According to GGA-PBEsol, PtSiGe (Pmn2_1) (remark: without LO-TO splitting) has a highest optical phonon frequency at Γ of 397 1/cm.
At the r²SCAN+D3(BJ) level, SnHf2S4TeSe (Cm) (+3.38% [100]/[010] shear strain) (remark: without LO-TO splitting) shows a highest optical phonon frequency at Γ of 319 1/cm.
At the r²SCAN level, LaCaAsS (R3m) (remark: without LO-TO splitting) shows a highest optical phonon frequency at Γ of 219 1/cm.
At the PET-OMat-S (machine-learned potential) level, V2Pt (Fmmm) (remark: without LO-TO splitting) shows a highest optical phonon frequency at Γ of 309 1/cm.
At the GGA-PBEsol level, In2BP3 (I-4m2) (+3% uniaxial strain along [001]) (remark: without LO-TO splitting) shows a highest optical phonon frequency at Γ of 602 1/cm.
According to HSE, D022 NbAl3 (I4/mmm) (-1.6% biaxial strain in the (110) plane) (remark: without LO-TO splitting) has a highest optical phonon frequency at Γ of 394 1/cm.
According to r²SCAN, HgCdMn2S3Se (Pm) (remark: not the ground state; without LO-TO splitting) has a highest optical phonon frequency at Γ of 291 1/cm.
At the PET-OMAD-S (machine-learned potential) level, AlPSSe3 (P1) (remark: without LO-TO splitting) shows a highest optical phonon frequency at Γ of 498 1/cm.
According to GGA-PBEsol, NaLaAuSb (F-43m) (remark: without LO-TO splitting) has a highest optical phonon frequency at Γ of 167 1/cm.
According to GGA-PBEsol, LaRbO2 (R3m) (remark: without LO-TO splitting) has a highest optical phonon frequency at Γ of 412 1/cm.
At the MACE-MPA-0 (machine-learned potential) level, CsLiSe (P-6m2) (remark: without LO-TO splitting) shows a highest optical phonon frequency at Γ of 322 1/cm.
At the GGA-PBEsol level, InGaAg2O4 (P-3m1) (remark: without LO-TO splitting) shows a highest optical phonon frequency at Γ of 659 1/cm.